rubidium rhodium oxide (Rb3RhO4) (No. 139)
functional: vdW-DF2
remark: doubtful: it includes the strain energy of another functional's geometry
formation energy: -1.41 eV per atom

Sn-Ni compound SnNi5 (No. 189)
functional: RPA@PBEsol
remark: doubtful: it includes the strain energy of another functional's geometry
formation energy: -0.08 eV per atom

Ca-Y-Li-Pb compound CaYLi2Pb2 (No. 164)
functional: r2SCAN+SOC
remark: doubtful: it includes the strain energy of another functional's geometry
formation energy: -0.66 eV per atom

W-Pt-Cu compound WPtCu (No. 107)
functional: AM05
formation energy: 0.07 eV per atom